Calculated properties

* 2×1-reconstructed clean Si(001), reaction C2H2(g) → C2H2* (addition to dangling bonds; one C atom bonds to each site) at the two atoms of one dimer (bare Ge and bare Ge), surface supercell of 2.36 nm²: transition-state theory on rev-vdW-DF2//r2SCAN+rVV10 (remark: r2SCAN+rVV10 missed its lab check on barriers) log10 of the rate constant of crossing the barrier in s⁻¹ (from the adsorbed state, 800 °C) 11.0, log10 of the rate constant of crossing the barrier in s⁻¹ (from the adsorbed state, 1000 °C) 11.1
* clean Si(001)-2×1, calculated in a cell of four dimers, reaction Si2H6(g) → SiH3* + SiH3* (dissociative adsorption; the two halves go to facing atoms of two dimer rows) at whichever two nearby dimer atoms give the lowest path (bare Si and bare Si), 1.18 nm² cell: transition-state theory on r2SCAN+rVV10 (remark: this method missed its lab check on barriers; a spin crossing wasn't calculated; a state with two lone dangling bonds may have a lower, spin-polarized form) log10 of the rate constant of crossing the barrier in s⁻¹ (from the adsorbed state, 800 °C) 10.2, log10 of the rate constant of crossing the barrier in s⁻¹ (from the adsorbed state, 1000 °C) 10.5